crystal, space group, theory, compression modulus [GPa]
Hf2ZrNi4As4, Pm, r2SCAN, 147
Nb2CP MAX phase, -, r2SCAN, 233
Ca4ZnIn3, "P4/mmm, no. 123", r2SCAN, 38
Sc5Cu, "C2/m, no. 12", r2SCAN, 61